{"compound": "CaSc2Te3", "space_group": "P-3m1", "method": "r²SCAN+rVV10", "enthalpy of formation [eV per atom]": -1.51}
{"compound": "Fr₂ZnCdI₆", "space_group": "P3̄m1, #164", "method": "PBEsol", "enthalpy of formation [eV per atom]": -1.10}
{"compound": "Ca2Pt3Zn", "space_group": "R-3m", "method": "mBEEF", "enthalpy of formation [eV per atom]": -0.97}
{"compound": "HfWSi2C4", "space_group": "P3m1", "method": "r²SCAN+SOC", "enthalpy of formation [eV per atom]": 0.02}
{"compound": "SrCa₄CdSe₆", "space_group": "C2/m, #12", "method": "AM05", "remark": "doubtful: it includes the strain energy of another functional's geometry", "enthalpy of formation [eV per atom]": -1.72}
{"compound": "NbCrMo", "space_group": "Imma", "method": "HSE06", "enthalpy of formation [eV per atom]": 0.42}
{"compound": "Ta₂GeC", "space_group": "P6₃/mmc, #194", "method": "r²SCAN", "enthalpy of formation [eV per atom]": -0.56}
{"compound": "Zr₂PdNiCu₂In₂", "space_group": "P4̄m2, #115", "method": "r²SCAN", "enthalpy of formation [eV per atom]": -0.46}
{"compound": "OsAu₅", "space_group": "Cmmm, #65", "method": "r²SCAN+rVV10", "enthalpy of formation [eV per atom]": 0.46}
{"compound": "Pd₅InGe", "space_group": "P4/mmm, #123", "method": "HSE06", "remark": "doubtful: it includes the strain energy of another functional's geometry", "enthalpy of formation [eV per atom]": -0.69}
{"compound": "SrAlPdGe₂", "space_group": "I4̄m2, #119", "method": "HSE06", "enthalpy of formation [eV per atom]": -0.66}
{"compound": "NiAlCu2", "space_group": "I-4m2", "method": "HSE06", "enthalpy of formation [eV per atom]": -0.28}
{"compound": "half-Heusler ZrIrSb", "method": "PBEsol", "enthalpy of formation [eV per atom]": -0.96}
{"compound": "Zr3TiBi2P2", "space_group": "P3m1", "method": "WC", "remark": "doubtful: it includes the strain energy of another functional's geometry", "enthalpy of formation [eV per atom]": -1.00}
{"compound": "CuAgHgI4", "space_group": "I-4", "method": "HSE06", "enthalpy of formation [eV per atom]": -0.49}
{"compound": "Sr₃Lu₂Ag₂O₅Se₂", "space_group": "I4/mmm, #139", "method": "PBEsol", "enthalpy of formation [eV per atom]": -2.38}
{"compound": "Cd₂Pb₂SSe₂Te", "space_group": "Amm2, #38", "method": "WC", "remark": "doubtful: it includes the strain energy of another functional's geometry", "enthalpy of formation [eV per atom]": -0.33}
{"compound": "CaIn₂SnO₆", "space_group": "R3, #146", "method": "r²SCAN", "enthalpy of formation [eV per atom]": -2.14}
{"compound": "Ga₂Al₂In₃P₇", "space_group": "Imm2, #44", "method": "HSE06", "enthalpy of formation [eV per atom]": -0.49}
{"compound": "aluminum niobate", "space_group": "I4̄m2, #119", "system": "Imm2 before geometry optimization", "method": "RPA@r²SCAN", "enthalpy of formation [eV per atom]": -2.95}
{"compound": "Ti2Ru3Sb2", "space_group": "R3m", "method": "PET-MAD-S 1.6 (machine-learned potential)", "enthalpy of formation [eV per atom]": -0.60}
{"compound": "SrMgSF₂", "space_group": "P4mm, #99", "method": "RPA@r²SCAN", "enthalpy of formation [eV per atom]": -3.23}
{"compound": "VMn₃Ge₂C₂", "space_group": "P3m1, #156", "method": "PBEsol", "enthalpy of formation [eV per atom]": -0.27}
{"compound": "Zr₃C₂N", "space_group": "P3̄m1, #164", "method": "r²SCAN+SOC", "enthalpy of formation [eV per atom]": -1.41}
{"compound": "Sn₃Si₄C₃", "space_group": "R3m, #160", "method": "PBEsol", "enthalpy of formation [eV per atom]": 0.59}
{"compound": "Li2LaGaO4", "space_group": "I-42m", "method": "r²SCAN", "enthalpy of formation [eV per atom]": -2.63}
{"compound": "LaFe2Al", "space_group": "R-3m", "method": "PBEsol", "enthalpy of formation [eV per atom]": -0.12}
{"compound": "chromium disilicide", "space_group": "P4/mmm, #123", "method": "RPA@PBEsol", "remark": "not the ground state; doubtful: it includes the strain energy of another functional's geometry", "enthalpy of formation [eV per atom]": -0.07, "lab value": "CrSi2 (C40, P6222): formation enthalpy -0.347 eV/atom"}
{"compound": "Li₂AgAuSnS₄", "space_group": "I222, #23", "method": "PBEsol", "enthalpy of formation [eV per atom]": -0.44}
{"compound": "ZrAuGa", "space_group": "P6₃/mmc, #194", "method": "r²SCAN", "enthalpy of formation [eV per atom]": -0.64}
{"compound": "InZrCu₄", "space_group": "F4̄3m, #216", "method": "MS0", "enthalpy of formation [eV per atom]": -0.20}
{"compound": "NiAu₂Zn", "space_group": "Fm3̄m, #225", "method": "PBEsol", "enthalpy of formation [eV per atom]": -0.11}